At the r2SCAN+U level, natrochalcite-type NaNi2H3S2O10 (remark: the magnetic order is undecided) shows a largest atomic moment of 1.71 μB, a magnetisation of 0.26 T and a lead of parallel spins over the best other order of 0.0 meV per magnetic atom.

According to DFT (PBE), triclinic Fe4O3(PO4)2 (space group P-1, triclinic) has a computed band gap of 1.14 eV.

According to DFT (r2SCAN), orthorhombic Be2PN3 (space group Cmc21, orthorhombic) has a volume of 7.8 Å³ per atom.

At the DFT (PBE) level, SrCO3 (space group R32) shows a magnetic moment of 0.00 μB per atom.

According to DFT (PBE), h-lithium manganese borate has a largest atomic moment of 3.98 μB, a magnetisation of 0.00 T and a lead of parallel spins over the best other order of -43 meV per magnetic atom.

At the DFT (r2SCAN) level, hexagonal Li2NiN (space group P6/mmm, hexagonal) shows a volume of 10.7 Å³ per atom.

According to DFT (PBE), hexagonal CsLiPt (space group P63/mmc, hexagonal) has a volume of 29.6 Å³ per atom.

According to DFT (r2SCAN), hexagonal LaRh (space group P63/mmc, hexagonal) has a density of 6.72 g/cm³ and a cohesive energy of 5.22 eV/atom.

According to DFT (r2SCAN), cubic Li3Rh4Ga (space group Im-3m, cubic) has a magnetic moment of 0.05 μB per atom.

According to DFT (r2SCAN), tetragonal Na2PtHgBi2 (space group I-42d, tetragonal) (no spin) has a shear modulus of 16 GPa and a Young's modulus of 43 GPa.

At the DFT (r2SCAN) level, tetragonal Lu3YMg2Cd2 (space group P-4m2, tetragonal) shows a bulk modulus of 56 GPa.

At the r2SCAN+rVV10 level, rhombohedral NiBO3 (space group R-3, rhombohedral) shows a magnetic moment of 0.20 μB per atom.

According to PBE force theorem, mean field, trigonal SrMnIrO6 (space group P312, trigonal) (transition: Néel) has a mean-field Néel temperature by the force theorem of 603 K.

According to r2SCAN+U, orthorhombic NaFeOF2 (space group Pna21, orthorhombic) has a largest atomic moment of 3.79 μB, a magnetisation of 0.00 T and a lead of parallel spins over the best other order of -256 meV per magnetic atom.

According to PBE0, cubic CsTlF2 (space group Fd-3m, cubic) has a volume of 25.0 Å³ per atom.

At the hybrid DFT (HSE06) level, orthorhombic Cd2PtO4 (space group Pbam, orthorhombic) shows a formation energy of -0.88 eV per atom.